uncovered (110) surface of SnO2 with the rutile structure, ordered monolayer of the amine C8H19N (R-NH2 → RNH2*, R = octyl), 2.33 molecules per nm², 1 per cell / rev-vdW-DF2 (remark: this kind of calculation missed its lab check; sensitive to the slab's thickness; such tilts were far too large) / angle between the chain axis and the surface normal: 68 degrees
adsorbate-free GaN(10-10), ordered monolayer of the thiol C6HF5S (R-SH → RS* + H*, R = pentafluorophenyl, H* on a surface anion), 3.04 molecules per nm², 1 per cell / rev-vdW-DF2 (remark: this kind of calculation missed its lab check; such tilts were far too large) / angle between the chain axis and the surface normal: 67 degrees
adsorbate-free NiAl(110), ordered monolayer of the phosphonic acid C11H25O3P (R-PO(OH)2 → RPO3H* + ½ H2, R = undecyl), 4.33 molecules per nm², 1 per cell / rev-vdW-DF2 (remark: this kind of calculation missed its lab check; such tilts were far too large) / angle between the chain axis and the surface normal: 37 degrees
(111) face of bare iridium, ordered monolayer of the phosphonic acid C6H6F9O3P (R-PO(OH)2 → RPO3H* + ½ H2, R = 1H,1H,2H,2H-perfluorohexyl), 2.62 molecules per nm², 1 per cell / rev-vdW-DF2 (remark: this kind of calculation missed its lab check; such tilts were far too large) / angle between the chain axis and the surface normal: 57 degrees